Simulation summary

According to HSE06 hybrid DFT, an N dangling bond (backed by three Ga) with Se in place of the N near the interface of SiO2 on the polar faces of Al0.25Ga0.75N (1.1 Å into the Al0.25Ga0.75N from interface 2, the N face, (000-1), of Al0.25Ga0.75N against SiO2) (remark: one site in one model; a metastable level; the defect moves or rebonds away from this site; this method missed its lab check) has a +2/+1 trap level above the Al0.25Ga0.75N valence band edge of 1.50 eV and a +1/0 trap level above the Al0.25Ga0.75N valence band edge of 1.14 eV.
At the HSE06 hybrid DFT level, an Si₂=N• dangling bond with added F near the polar-face Si3N4/Al0.25Ga0.75N interface (4.6 Å into the amorphous Si3N4 from interface 2, the N face, (000-1), of Al0.25Ga0.75N against Si3N4) (remark: one site in one model; a lower structure may be missing; the passivant doesn't stay bonded at the defect; the defect moves or rebonds away from this site; this method missed its lab check) shows a -1/-2 trap level above the Al0.25Ga0.75N valence band edge of 2.94 eV.